Compound	Space group	Method	Bulk modulus [GPa]
triclinic As<sub>2</sub>P<sub>10</sub>Ru<sub>3</sub>	P1	SevenNet-l3i5 (machine-learned potential)	132
orthorhombic GeSiVW	Pmm2	PET-OMAD-S (machine-learned potential)	191
rhombohedral In<sub>2</sub>N<sub>7</sub>Sc<sub>4</sub>Y	R3m	PET-MAD-S 1.6+D3(BJ) (machine-learned potential)	189
orthorhombic SSb<sub>3</sub>Sc<sub>4</sub>	Cmmm	PBEsol	78